Computed values

r²SCAN predicts that anti-CdI2-type Ti2O has a bulk modulus K of 198 GPa. r²SCAN predicts that Ca5LaCo6N6 (P-4m2, tetragonal) has a formation enthalpy of -0.73 eV per atom. r²SCAN+U gives NiO(OH) (Cm, monoclinic) a formation enthalpy of -1.00 eV per atom. As measured, NiO(OH) (phase not stated) has a formation enthalpy of -391.2 kJ/mol (298 K). r²SCAN+rVV10 gives GeTeS (I4/mmm, tetragonal) a magnetic moment of 0.00 μB/atom.